Computed values

CHCHC(CHC)CHCH* dissociation to CHCHC(CHC)CHC* + H* at the (0001) surface of cobalt was studied in harmonic transition-state theory on RPBE//rev-vdW-DF2, where its log10 of the forward rate constant in s⁻¹ at 200 °C equals 8.2, its log10 of the forward rate constant in s⁻¹ at 300 °C equals 9.1, its log10 of the forward rate constant in s⁻¹ at 400 °C equals 9.8 and its log10 of the site-normalized backward rate constant in s⁻¹ at unit coverages, 300 °C equals 8.8.
an adatom of Al on free-standing monolayer 2H-MoTe2 was studied in r2SCAN+rVV10 (remark: not checked against measurements), where its formation energy for charge state q = 0, with μ_Al from face-centered cubic Al equals 2.27 eV.
The reaction O-H* + Ti(OiPr)4 → O-Ti(OiPr)3* + iPrOH (first ligand exchange) on hydroxylated monoclinic HfO2(-111), with 2.3 terminal OH and 2.3 bridging OH per nm² (1.31 nm² cell) was studied in transition-state theory on HSE06-D3(BJ)//r2SCAN+rVV10 (remark: r2SCAN+rVV10 missed its lab check on barriers), where its log10(k/s⁻¹) from the adsorbed state at 100 °C equals 3.8, its log10(k/s⁻¹) from the adsorbed state at 200 °C equals 5.7, its log10(k/s⁻¹) from the adsorbed state at 300 °C equals 7.0 and its log10(k/s⁻¹) from the adsorbed state at 400 °C equals 7.9.
Within vdW-DF2, LaCp3 adsorbed on bare Cu(111) (not dissociated, surface concentration 1.14E14 cm-2) (remark: the same calculation in r2SCAN+rVV10 missed its lab check; at best metastable, as a reacted form is lower in r2SCAN+rVV10) is found to have an adsorption energy, negative when adsorption is favourable of -0.77 eV.
Within HSE06-D3(BJ), the band of the O-H stretch of weakly hydrogen-bonded OH bonded to two Al (mixed with the O-H stretch of hydrogen-bonded OH bonded to two Al; one mode per cell) at the reacting site after the step O-H* + SiMe3Cl → O-SiMe3* + HCl on hydroxylated α-Al2O3(0001), with 15.3 bridging OH per nm² (1.4 nm² cell) (remark: not checked against measurements; the product may have lower forms) is found to have an out-of-plane IR intensity per cell of 73 km/mol.
Zr on Si's site in diamond cubic Si in Fd-3m (charge 0, atom: Si with 3 Si at 2.31 to 2.40 Å and 1 Zr at 2.55 Å, 2.5 Å from the defect) was studied in HSE06 ΔSCF on r2SCAN geometries (remark: such values missed their lab check; one k-point can split like atoms by about 0.3 eV; the frozen core may make Si's shifts 10 to 20% too large), where its Si 2p core-level shift relative to the perfect crystal equals -0.69 eV.
Within optB88-vdW//rev-vdW-DF2, the reaction H2* → 2 H* on Si-terminated CoSi2(111) precovered with 13.5 Si per nm² (slab area 1.12 × 10⁻¹⁴ cm² per cell) (remark: the same calculation in rev-vdW-DF2 missed its lab check on clean surfaces' barriers; the saddle has no imaginary mode on a rigid slab; the clean surface was searched harder than the layer; the clean surface's value is doubtful) is found to have a transition-state destabilisation relative to the clean surface, both energies referenced to the gas (positive = less stable) of 0.13 eV.
Within r2SCAN+rVV10, the reaction MoCl4* → MoCl3* + Cl* (further dissociation; following MoCl5 → MoCl4* + Cl*; the grafted Mo is bonded to four Mo of the surface) on bare Mo(110) facet (slab model with a 1.12 nm² lateral cell) (remark: not checked against measurements) is found to have an Ea of 0.20 eV.